Within rev-vdW-DF2, rhombohedral GeSe2 in R-3m (with the lattice vectors of HfSe2) is found to have a lowest optical phonon frequency at Γ (imaginary shown as negative) of 87.16 cm-1.
orthorhombic W3S8O in Cmmm (P = 4 GPa) was studied in GFN1-xTB (tight binding), where its lowest optical phonon frequency at Γ (imaginary shown as negative) equals -496.3 cm-1.
trigonal Cd2SeTe in P3m1 was studied in PET-MAD-S 1.6 (machine-learned potential), where its lowest optical phonon frequency at Γ (imaginary shown as negative) equals 16.45 cm-1.
LiCa2AgBr6 in R3 (+4.5% uniaxial strain along [1-100]) was studied in PBEsol+D3, where its lowest optical phonon frequency at Γ (imaginary shown as negative) equals 41.56 cm-1.
Within PET-MAD-S 1.6 (machine-learned potential), tetragonal Y3LiAl2 in P4/mmm is found to have a lowest optical phonon frequency at Γ (imaginary shown as negative) of 78.16 cm-1.
cubic Ba2ZnCd in Fm-3m was studied in HSE, where its lowest optical phonon frequency at Γ (imaginary shown as negative) equals 51.94 cm-1.
monoclinic BaCdH2O2F2 in Pm was studied in GGA-PBEsol, where its lowest optical phonon frequency at Γ (imaginary shown as negative) equals 33.73 cm-1, its average high-frequency dielectric constant equals 2.853 and its directionally averaged long-wavelength refractive index equals 1.689.
BaAg2Br8 in I422 was studied in SevenNet-l3i5 (machine-learned potential), where its lowest optical phonon frequency at Γ (imaginary shown as negative) equals 24.58 cm-1.
Within B3LYP+SOC, tetragonal CsRbBr2F2 in I4mm is found to have a lowest optical phonon frequency at Γ (imaginary shown as negative) of 40.06 cm-1.
monoclinic In4As2NP in Cm ([001] axis strained uniaxially by +3%) was studied in BEEF-vdW, where its lowest optical phonon frequency at Γ (imaginary shown as negative) equals 35.20 cm-1.
HfTi3Ga4Sb4 in I4mm was studied in PET-MAD-S 1.6 (machine-learned potential), where its lowest optical phonon frequency at Γ (imaginary shown as negative) equals 70.13 cm-1.
Within GGA-PBEsol, Ga5P2AsSb2 in R3m is found to have a lowest optical phonon frequency at Γ (imaginary shown as negative) of 36.24 cm-1.
Within BEEF-vdW, rhombohedral KAuF6 in R-3 is found to have a lowest optical phonon frequency at Γ (imaginary shown as negative) of 68.20 cm-1.
tetragonal Ag2CdZrS4 in I-42m (-1% (100) biaxial strain) was studied in GGA-PBEsol, where its lowest optical phonon frequency at Γ (imaginary shown as negative) equals 28.63 cm-1.
NbFe2 in I4/mmm was studied in PET-OMat-S (machine-learned potential), where its lowest optical phonon frequency at Γ (imaginary shown as negative) equals 179.8 cm-1.
monoclinic Ca2AuCu3 in Cm was studied in GGA-PBEsol, where its lowest optical phonon frequency at Γ (imaginary shown as negative) equals 80.99 cm-1, its electron-phonon mass enhancement parameter λ equals 0.192 and its electronic mean free path ℓ at 300 K equals 16.90 nm.